{"compound": "oxygen on the arsenic site near the Al2O3/In0.5Ga0.5As(001) interface (As-terminated In0.5Ga0.5As)", "system": "7.3 Å into the In0.5Ga0.5As from interface 1, the upper As-terminated (001) face of In0.5Ga0.5As against Al2O3, site bonded to 2 Ga + 2 In", "method": "TASK", "remark": "one site in one model; shallow levels aren't counted", "most stable defect charge state with the Fermi energy at the valence-band maximum of In0.5Ga0.5As [e]": 1, "stable charge state for the Fermi level at the In0.5Ga0.5As conduction band minimum [e]": -1}